Simulation summary

B-Nb2O5 (C2/c), Ge on Nb's site
functional: r2SCAN with HSE06 band edges
unpaired electrons (charge +1): 0.00
unpaired electrons (charge 0): 1
unpaired electrons (charge -1): 0.00

CdZnSe2 (I-42d), interstitial Se
functional: r2SCAN+rVV10 with HSE06 band edges
unpaired electrons (charge +2): 0.00
unpaired electrons (charge +1): 1
unpaired electrons (charge 0): 0.00

Rb3Ac2BiS6 (rubidium actinium bismuth sulfide) (C2/m, no. 12), Ni-for-Bi substitution (NiBi)
functional: r2SCAN+rVV10 with HSE06 band edges
unpaired electrons (charge +3): 4
unpaired electrons (charge +1): 0.00
unpaired electrons (charge -1): 2
unpaired electrons (charge -2): 1
unpaired electrons (charge -3): 0.00

berndtite (tin(IV) sulfide) (P-3m1, no. 164), Ga-for-Sn substitution (GaSn)
functional: r2SCAN+rVV10 with HSE06 band edges
unpaired electrons (charge +3): 0.00
unpaired electrons (charge +2): 1
unpaired electrons (charge +1): 0.00
unpaired electrons (charge -1): 0.00

bridgmanite (magnesium metasilicate) (Pnma, no. 62), Mn-for-Mg substitution (MnMg)
functional: r2SCAN with HSE06 band edges
unpaired electrons (charge +3): 2
unpaired electrons (charge +2): 3
unpaired electrons (charge +1): 4
unpaired electrons (charge 0): 5